First-principles data

1. NdBiTeO6 (P212121), temperature: 300, mass of: Nd, mass: 247.0: Boltzmann equation in r2SCAN, with Nd's mass set to 247 relative coherence contribution to the lattice thermal conductivity at 300 K (BTE, r2SCAN, one element's mass changed) 18.35 %, four-phonon contribution to the total scattering rate of heat-carrying phonons at 300 K with one element's mass modified (BTE, r2SCAN) 7.0 %, phonon MFP at 50% κL accumulation at 300 K from the r2SCAN BTE with the atomic mass of one element modified 37.0 nm, κph,a (300 K, r2SCAN BTE, modified mass for one atomic species) 1.97 W/(m·K), b-direction κph at 300 K from the Peierls–Boltzmann equation at the r²SCAN level, with one element assigned a different atomic mass 1.83 W/(m·K), r²SCAN Boltzmann transport lattice thermal conductivity κ_lat along c at 300 K with an artificial mass for one element 1.91 W/(m·K)
2. ZnBeTe2 (I-42d), temperature: 300, mass of: Zn, mass: 9.0: Boltzmann equation in r2SCAN, with Zn's mass set to 9 relative coherence contribution to the lattice thermal conductivity at 300 K (BTE, r2SCAN, one element's mass changed) 1.02 %, four-phonon contribution to the total scattering rate of heat-carrying phonons at 300 K with one element's mass modified (BTE, r2SCAN) 10.0 %, phonon MFP at 50% κL accumulation at 300 K from the r2SCAN BTE with the atomic mass of one element modified 151.5 nm, κph,a (300 K, r2SCAN BTE, modified mass for one atomic species) 34.71 W/(m·K), b-direction κph at 300 K from the Peierls–Boltzmann equation at the r²SCAN level, with one element assigned a different atomic mass 34.71 W/(m·K), r²SCAN Boltzmann transport lattice thermal conductivity κ_lat along c at 300 K with an artificial mass for one element 31.91 W/(m·K)
3. Al3AgAs2Te2 (#115), temperature: 300, mass of: As, mass: 121.8: Boltzmann equation in r2SCAN+rVV10, with As's mass set to 121.8 relative coherence contribution to the lattice thermal conductivity at 300 K (BTE, r2SCAN, one element's mass changed) 3.00 %, four-phonon contribution to the total scattering rate of heat-carrying phonons at 300 K with one element's mass modified (BTE, r2SCAN) 22.4 %, phonon MFP at 50% κL accumulation at 300 K from the r2SCAN BTE with the atomic mass of one element modified 17.0 nm, κph,a (300 K, r2SCAN BTE, modified mass for one atomic species) 3.83 W/(m·K), b-direction κph at 300 K from the Peierls–Boltzmann equation at the r²SCAN level, with one element assigned a different atomic mass 3.83 W/(m·K), r²SCAN Boltzmann transport lattice thermal conductivity κ_lat along c at 300 K with an artificial mass for one element 0.89 W/(m·K)
4. sulvanite-type VCu3Te4, temperature: 300, mass of: V, mass: 180.9: Boltzmann equation in r2SCAN, with V's mass set to 180.9 relative coherence contribution to the lattice thermal conductivity at 300 K (BTE, r2SCAN, one element's mass changed) 0.81 %, four-phonon contribution to the total scattering rate of heat-carrying phonons at 300 K with one element's mass modified (BTE, r2SCAN) 9.1 %, phonon MFP at 50% κL accumulation at 300 K from the r2SCAN BTE with the atomic mass of one element modified 108.7 nm, κph,a (300 K, r2SCAN BTE, modified mass for one atomic species) 5.80 W/(m·K), b-direction κph at 300 K from the Peierls–Boltzmann equation at the r²SCAN level, with one element assigned a different atomic mass 5.80 W/(m·K), r²SCAN Boltzmann transport lattice thermal conductivity κ_lat along c at 300 K with an artificial mass for one element 5.80 W/(m·K)
5. Pd3Pt5Se8 (P-4), temperature: 300, grain: 50, mass of: Pt, mass: 106.4: Boltzmann equation in r2SCAN, with Pt's mass set to 106.4 relative coherence contribution to the lattice thermal conductivity at 300 K (BTE, r2SCAN, one element's mass changed) 1.36 %, four-phonon contribution to the total scattering rate of heat-carrying phonons at 300 K with one element's mass modified (BTE, r2SCAN) 7.7 %, phonon MFP at 50% κL accumulation at 300 K from the r2SCAN BTE with the atomic mass of one element modified 139.3 nm, κph,a (300 K, r2SCAN BTE, modified mass for one atomic species) 13.67 W/(m·K), b-direction κph at 300 K from the Peierls–Boltzmann equation at the r²SCAN level, with one element assigned a different atomic mass 13.67 W/(m·K), r²SCAN Boltzmann transport lattice thermal conductivity κ_lat along c at 300 K with an artificial mass for one element 11.13 W/(m·K)